Calculated properties

Compound	Symmetry	System	Method	Result
Sc3RhAl3Sn2	P-62m	-	SevenNet-0 (machine-learned potential)	elastic constant C44 24.67 GPa; Poisson's ratio (Hill average) 0.378; longitudinal speed of sound in a polycrystal 4.258 km/s; transverse speed of sound in a polycrystal 1.888 km/s; elastic Debye temperature 234.4 K
Cu<sub>3</sub>Zn	I4/mmm	gallium substitutional on zinc (Ga<sub>Zn</sub>), 1/9 substitution	r²SCAN	substitution energy -0.12 eV